1. ZnNa2S2 (space group Ibam, orthorhombic): hybrid DFT (HSE06) calculated least direct gap 3.63 eV
2. ZrBiLu2O4 (space group P4/mmm, tetragonal): DFT (r2SCAN) net moment 0.00 μB per atom
3. AuBiBr6 (space group P-1, triclinic): hybrid DFT (HSE06) calculated least direct gap 2.21 eV
4. NbVSi (space group Pnma): DFT (r2SCAN) volume 14.6 Å³ per atom
5. Cd2CuO3 (space group Immm, orthorhombic): DFT (r2SCAN) energy of formation -1.00 eV per atom
6. FeOCl·2H2O (space group C2/c): r2SCAN+rVV10 energy of formation -1.14 eV per atom
7. MgGeAsP (space group I2_12_12_1, orthorhombic): DFT (r2SCAN) volume 23.3 Å³ per atom
8. TaMnO3F (space group Cc, monoclinic): hybrid DFT (HSE06) energy of formation -2.78 eV per atom
9. Be3SrO4 (space group P-62c, hexagonal): DFT-PBEsol net moment 0.00 μB per atom
10. Sc2CS (space group P63/mmc): DFT (r2SCAN) energy of formation -1.54 eV per atom
11. TlHgOF3 (space group P4/nmm): DFT-PBE energy of formation -1.24 eV per atom
12. Ir3Lu (space group Pm-3m, cubic): DFT (r2SCAN) volume 15.9 Å³ per atom
13. Sc6ZnGa (space group P4/mmm): DFT (r2SCAN) energy of formation -0.24 eV per atom
14. SmNiBi (space group F-43m): DFT (r2SCAN) (remark: 4f moments left out) net moment 0.00 μB per atom
15. IrNaCs2F6 (space group Fm-3m, cubic), gap: G0W0, wavelength: 589, thickness: 500: an independent-particle absorption spectrum with spin-orbit coupling (PBE, with G0W0's shift) calculated height of the onset of absorption above the band gap with spin-orbit coupling 0.42 eV, spread of the onset of absorption between polarisations with spin-orbit coupling 0.00 eV, absorption coefficient at 589 nm with spin-orbit coupling 0.00 per μm, limiting solar efficiency of a film 500 nm thick with spin-orbit coupling 0.0 %, refractive index at 589 nm with spin-orbit coupling 1.57, birefringence at 589 nm with spin-orbit coupling 0.000
16. V7O15 (space group Cm): r2SCAN+U energy of formation -2.36 eV per atom